Ga5As3Te3 [Cm], (010) surface, slab: large | the study of adsorption in HSE06 (starting from r2SCAN's structures) | CO adsorption energy (HSE06) -0.15 eV
VMo [No. 65], (1 1 1) slab | the study of adsorption in HSE06 (starting from r2SCAN's structures) | CO adsorption energy (HSE06) -2.375 eV
NdGaSb2 [No. 122], (1 1 6) slab | the study of adsorption in HSE06 (starting from r2SCAN's structures) (remark: on one of two sides that nearly tie) | CO adsorption energy (HSE06) -0.54 eV
NbNi2Ir [No. 63], (0 0 1) slab | the study of adsorption in HSE06 (starting from r2SCAN's structures) | CO adsorption energy (HSE06) -2.105 eV